An O atom (in Br2HHfO; bonded to H and Hf; donating an H bond to O) of the adsorbed product of the step O-HfBr3* + H2O → O-HfBr2(OH)* + HBr (earlier: HfBr4 binds at O-H and loses Br as HBr) on hydroxylated α-cristobalite SiO2(101) (single silanols, 4.9 OH/nm²) (θ = 0.61 nm⁻²) was studied in r²SCAN+rVV10 (remark: the product may have lower forms), where its O–H bond length equals 0.97 Å, its O–Hf bond length equals 1.90 Å, its donated H-bond length (H···O) equals 1.92 Å and its perpendicular height above the outermost heavy atom of the adsorbate-free substrate equals 1.6 Å.